Computed values

Mg₄SnSiGe₂O₁₂ (space group P1)
functional: SevenNet-l3i5 (machine-learned potential)
Voigt–Reuss–Hill shear modulus: 48.57 GPa
Young's modulus E in the Hill approximation: 126.7 GPa
highest Gamma-point phonon wavenumber of the calculated cell: 773.5 cm⁻¹
mixing enthalpy with respect to Cm Mg₂SnGeO₆ and Cm Mg₂SiGeO₆: -24.01 meV/atom
Poisson's ratio (Voigt–Reuss–Hill average): 0.304
longitudinal wave velocity of the polycrystalline aggregate: 6.395 km/s

SnGe₂O₆ (space group C2)
functional: SevenNet-0 (machine-learned potential)
Voigt–Reuss–Hill shear modulus: 16.56 GPa
Young's modulus E in the Hill approximation: 41.77 GPa
highest Gamma-point phonon wavenumber of the calculated cell: 837.1 cm⁻¹
Poisson's ratio (Voigt–Reuss–Hill average): 0.261
longitudinal wave velocity of the polycrystalline aggregate: 3.467 km/s
aggregate shear-wave velocity V_S: 1.971 km/s

K₃NaTe₂O₆ (space group P3̄)
functional: MACE-MPA-0 (machine-learned potential)
Voigt–Reuss–Hill shear modulus: 14.12 GPa
Young's modulus E in the Hill approximation: 35.98 GPa
elastic modulus C11: 54.62 GPa
elastic modulus C12: 24.43 GPa
elastic modulus C13: 6.92 GPa
elastic modulus C33: 54.98 GPa

Ta₃Nb₄VC₈ (space group Cm)
functional: MACE-MPA-0 (machine-learned potential)
Voigt–Reuss–Hill shear modulus: 79.67 GPa
Young's modulus E in the Hill approximation: 219.9 GPa
highest Gamma-point phonon wavenumber of the calculated cell: 590.4 cm⁻¹
Poisson's ratio (Voigt–Reuss–Hill average): 0.380
longitudinal wave velocity of the polycrystalline aggregate: 6.547 km/s
aggregate shear-wave velocity V_S: 2.881 km/s

zinc-blende Si₀.₅Ge₀.₅ (space group F4̄3m)
functional: GFN1-xTB (tight binding)
Voigt–Reuss–Hill shear modulus: 39.03 GPa
Young's modulus E in the Hill approximation: 100.0 GPa
elastic modulus C11: 114.2 GPa
elastic modulus C12: 57.34 GPa
elastic modulus C44: 48.25 GPa
Poisson's ratio (Voigt–Reuss–Hill average): 0.281

Sn₅ZnO₆ (space group Pmm2)
functional: SevenNet-0+D3(BJ) (machine-learned potential)
Voigt–Reuss–Hill shear modulus: 14.71 GPa
Young's modulus E in the Hill approximation: 37.17 GPa

ordered Zr₀.₅Ti₀.₅Si (space group P2₁/m)
functional: PET-OMAD-S (machine-learned potential)
Voigt–Reuss–Hill shear modulus: 93.09 GPa
Young's modulus E in the Hill approximation: 228.5 GPa

TiPtSi₂ (space group Pmc2₁)
functional: PET-OMat-S (machine-learned potential)
Voigt–Reuss–Hill shear modulus: 51.67 GPa
Young's modulus E in the Hill approximation: 137.7 GPa

ordered In₀.₈Ga₀.₂Sb (space group Imm2)
functional: DFT-PBEsol
remark: doubtful
Voigt–Reuss–Hill shear modulus: 19.28 GPa
Young's modulus E in the Hill approximation: 50.47 GPa
Poisson's ratio (Voigt–Reuss–Hill average): 0.309
Vickers hardness (empirical model): 2.911 GPa
longitudinal wave velocity of the polycrystalline aggregate: 3.512 km/s
aggregate shear-wave velocity V_S: 1.846 km/s

Y₆ScGaN₈ (space group C2/m)
functional: DFT-PBEsol
Voigt–Reuss–Hill shear modulus: 104.6 GPa
Young's modulus E in the Hill approximation: 261.5 GPa
Poisson's ratio (Voigt–Reuss–Hill average): 0.250

ordered Hf₀.₅Zr₀.₅N (space group Pmma)
functional: MACE-MPA-0 (machine-learned potential)
Voigt–Reuss–Hill shear modulus: 148.3 GPa
Young's modulus E in the Hill approximation: 371.7 GPa
Poisson's ratio (Voigt–Reuss–Hill average): 0.253

WMoSe₂S₂ (space group P3m1)
functional: r2SCAN+D3(BJ)
Voigt–Reuss–Hill shear modulus: 40.82 GPa
Young's modulus E in the Hill approximation: 98.96 GPa
mixing enthalpy with respect to P6̄m2 WMoSe₄ and P6̄m2 WMoS₄: 6.353 meV/atom
Poisson's ratio (Voigt–Reuss–Hill average): 0.212

CdZn₃SO₃ (space group Pm)
functional: DFT-PBEsol
Voigt–Reuss–Hill shear modulus: 28.37 GPa
Young's modulus E in the Hill approximation: 77.16 GPa
highest Gamma-point phonon wavenumber of the calculated cell: 531.0 cm⁻¹
mixing enthalpy with respect to Amm2 CdZn₃O₄ and Amm2 CdZn₃S₄: 34.69 meV/atom

LuGaB4 (space group Cmmm)
functional: SevenNet-l3i5 (machine-learned potential)
Voigt–Reuss–Hill shear modulus: 83.72 GPa
Young's modulus E in the Hill approximation: 217.6 GPa
highest Gamma-point phonon wavenumber of the calculated cell: 1001 cm⁻¹
Poisson's ratio (Voigt–Reuss–Hill average): 0.300
longitudinal wave velocity of the polycrystalline aggregate: 6.103 km/s
aggregate shear-wave velocity V_S: 3.263 km/s

MoSeTe (space group Pmn2₁)
functional: PET-MAD-S 1.6+D3(BJ) (machine-learned potential)
Voigt–Reuss–Hill shear modulus: 16.84 GPa
Young's modulus E in the Hill approximation: 43.34 GPa
Poisson's ratio (Voigt–Reuss–Hill average): 0.287

WGeSi (space group Cm)
functional: MACE-MPA-0 (machine-learned potential)
Voigt–Reuss–Hill shear modulus: 156.9 GPa
Young's modulus E in the Hill approximation: 383.0 GPa
Poisson's ratio (Voigt–Reuss–Hill average): 0.221
longitudinal wave velocity of the polycrystalline aggregate: 6.325 km/s
aggregate shear-wave velocity V_S: 3.787 km/s
Debye temperature from elastic constants: 512.8 K